First-principles data

r²SCAN gives Al2In2PAsSb2 (Amm2, orthorhombic) an average volume per atom of 28.0 A^3/atom.